Q: What does SevenNet-0+D3(BJ) (machine-learned potential) give for Bi2Sb2S3Se3 (Pmc21)?
A: The bulk modulus B$_0$ is 32 GPa.

Task: estimate the WC result for the (11-20) facet of Ca-La-Pd-Ga compound CaLaPd$_4$Ga$_2$ (P-6m2, No. 187) (d$_{slab}$ = 10.9 Å) (remark: doubtful).
Answer: density of states within about 0.2 eV of the Fermi energy 0.561 states/eV per atom

Task: estimate the LDA result for a nanosheet of magnesium aluminum selenide (MgAl$_2$Se$_4$).
Answer: EA 4.02 eV

Q: What does r²SCAN give for a neutral Po vacancy in Ba2CuPoO6 (Fm-3m) (40-atom cell, from the pure elements) (remark: doubtful)?
A: The energy of formation is 7.57 eV.